Computed values

Compound & Space group & System & Functional & Result \\
\hline
BaCu2Ga & R-3m & - & r²SCAN & (ρλ)_ab 10.65 10⁻¹⁶ Ω m²; (ρλ)_c 53.19 10⁻¹⁶ Ω m² \\
titanium molybdenum antimonide TiMoSb & I4mm, No. 107 & - & r²SCAN & (ρλ)_ab 12.57 10⁻¹⁶ Ω m²; (ρλ)_c 6.278 10⁻¹⁶ Ω m² \\
alpha-Ti & P63/mmc & - & DFT-LDA & (ρλ)_ab 12.23 10⁻¹⁶ Ω m²; (ρλ)_c 9.784 10⁻¹⁶ Ω m² \\
TaNb2Au3 intermetallic & P4/mmm, No. 123 & - & GGA-PBEsol & (ρλ)_ab 5.471 10⁻¹⁶ Ω m²; (ρλ)_c 16.68 10⁻¹⁶ Ω m²; Poisson's ratio from the Hill-averaged bulk and shear moduli 0.336; polycrystalline longitudinal elastic wave velocity vl 4.440 km s⁻¹; transverse sound velocity vt of the polycrystalline aggregate 2.205 km s⁻¹; θD from the mean sound velocity 286.8 K \\
potassium & Im-3m, No. 229 & -2% (001) biaxial strain & r²SCAN & (ρλ)_ab 22.82 10⁻¹⁶ Ω m²; (ρλ)_c 22.79 10⁻¹⁶ Ω m²; strain-induced change in total energy 0.624 meV atom⁻¹; average in-plane normal stress (+ tensile, − compressive) -0.048 GPa \\
EuGe2-type barium disilicide & - & -0.75% (0001) biaxial strain & GGA-PBEsol & (ρλ)_ab 19.45 10⁻¹⁶ Ω m²; (ρλ)_c 25.57 10⁻¹⁶ Ω m²; strain-induced change in total energy 1.171 meV atom⁻¹; average in-plane normal stress (+ tensile, − compressive) -1.047 GPa \\
YScAg2 & P4/mmm & on the lattice of YScCu2 & r²SCAN & (ρλ)_ab 10.24 10⁻¹⁶ Ω m²; (ρλ)_c 12.88 10⁻¹⁶ Ω m² \\
NbWGe2Si2 & P4mm, No. 99 & - & GGA-PBEsol & (ρλ)_ab 16.23 10⁻¹⁶ Ω m²; (ρλ)_c 64.03 10⁻¹⁶ Ω m²; Poisson's ratio from the Hill-averaged bulk and shear moduli 0.182; polycrystalline longitudinal elastic wave velocity vl 6.566 km s⁻¹; transverse sound velocity vt of the polycrystalline aggregate 4.095 km s⁻¹; θD from the mean sound velocity 549.1 K \\
yttrium silver arsenide YAgAs & P-6m2, No. 187 & in the YPdAs lattice & GGA-PBEsol & (ρλ)_ab 15.47 10⁻¹⁶ Ω m²; (ρλ)_c 12.77 10⁻¹⁶ Ω m² \\
CaAg2In intermetallic & P4/mmm, No. 123 & - & GGA-PBEsol & (ρλ)_ab 11.32 10⁻¹⁶ Ω m²; (ρλ)_c 7.979 10⁻¹⁶ Ω m²; Poisson's ratio from the Hill-averaged bulk and shear moduli 0.338; polycrystalline longitudinal elastic wave velocity vl 3.516 km s⁻¹; transverse sound velocity vt of the polycrystalline aggregate 1.741 km s⁻¹; θD from the mean sound velocity 209.4 K \\
lutetium & P6_3/mmc, No. 194 & - & GGA-PBEsol & (ρλ)_ab 13.59 10⁻¹⁶ Ω m²; (ρλ)_c 5.793 10⁻¹⁶ Ω m² \\
IrRh2 intermetallic & P-3m1, No. 164 & - & r²SCAN & (ρλ)_ab 3.637 10⁻¹⁶ Ω m²; (ρλ)_c 4.411 10⁻¹⁶ Ω m² \\